[r²SCAN] MgAg/CdZnTe2 (001) Schottky contact: interfacial energy = 0.11 J/m^2
[r²SCAN] PdSn3/AlN (0001) Schottky contact: interfacial energy = 1.82 J/m^2
[r²SCAN] Mg2Cu/GaN (10-10) Schottky contact: interfacial energy = 0.73 J/m^2
[r²SCAN] TaIr/InGaP2 (001) Schottky contact: interfacial energy = 0.71 J/m^2
[r²SCAN] ZrNi/InAlP2 (001) Schottky contact: interfacial energy = -0.80 J/m^2
[r²SCAN] TiSi2/Si (111) Schottky contact, with segregated W: interfacial energy = 1.15 J/m^2
[r²SCAN] Ca on ZnS(110): interfacial energy = -5.70 J/m^2
[r²SCAN] Ti/Ga2AsSb (001) Schottky contact: interfacial energy = -0.77 J/m^2
[r²SCAN] NiSi/In2AsP (110) Schottky contact: interfacial energy = 1.17 J/m^2
[r²SCAN] Cr3Si/β-Ga2O3 (001) Schottky contact: interfacial energy = 2.34 J/m^2
[r²SCAN] HfSi2/Si (001) Schottky contact, with segregated P: interfacial energy = 0.97 J/m^2
[r²SCAN] ScPd2Ga on InGaP2(001): interfacial energy = 0.54 J/m^2
[r²SCAN] YRh/Ge (110) Schottky contact: interfacial energy = -0.45 J/m^2
[r²SCAN] PtSn2/Si (001) Schottky contact: interfacial energy = 0.57 J/m^2
[r²SCAN] ScSi/CdZnTe2 (110) Schottky contact: interfacial energy = 0.01 J/m^2
[r²SCAN] YIr2/O-terminated diamond (001) Schottky contact: interfacial energy = -2.90 J/m^2
[r²SCAN] Ni3B/GaSb (001) Schottky contact: interfacial energy = 0.93 J/m^2
[r²SCAN] Gd on InGaAs2(001): interfacial energy = -3.56 J/m^2
[r²SCAN] TaB on 4H-SiC(000-1): interfacial energy = 3.11 J/m^2
[r²SCAN] Mg2Au on 4H-SiC(0001): interfacial energy = 1.65 J/m^2
[r²SCAN] Pd3B on InP(001): interfacial energy = 0.30 J/m^2
[r²SCAN] MgIr2/6H-SiC (0001) Schottky contact: interfacial energy = 0.89 J/m^2
[r²SCAN] ScIn3/AlGaN2 (0001) Schottky contact: interfacial energy = 0.50 J/m^2
[r²SCAN] Sc3CoC4/AlSb (110) Schottky contact: interfacial energy = 0.26 J/m^2
[r²SCAN] IrGa on β-Ga2O3(-201): interfacial energy = 1.04 J/m^2
[r²SCAN] IrTe2/ZnS (001) Schottky contact: interfacial energy = 1.01 J/m^2
[r²SCAN] VRh3 on GaSb(110): interfacial energy = 0.46 J/m^2
[r²SCAN] Ru2Si/Si (111) Schottky contact, with segregated Ca: interfacial energy = -0.22 J/m^2
[r²SCAN] V3Ge/SiGe (110) Schottky contact: interfacial energy = 0.78 J/m^2
[r²SCAN] NbGe2/c-BN (001) Schottky contact: interfacial energy = 4.31 J/m^2
[r²SCAN] Ti3Pt5/O-terminated diamond (110) Schottky contact: interfacial energy = -0.14 J/m^2
[r²SCAN] Nb4N5/GaN (10-10) Schottky contact: interfacial energy = 1.68 J/m^2